Formula; Case; Method; Remark; Mean ICOHP of the intact back bonds to Ge, Si before the modification (surface Ge bonded to 1 I of the added atoms) [eV]; Mean ICOHP of the intact back bonds to Ge, Si after the modification (surface Ge bonded to 1 I of the added atoms) [eV]
Si0.5Ge0.5(100)-(2×1), initially with one H on each dimer atom, in which 6.5 H per nm² have been swapped for I; 1.23 nm² cell; r²SCAN+rVV10; "from a provisional projection; one random arrangement of the alloy"; -5.16; -4.92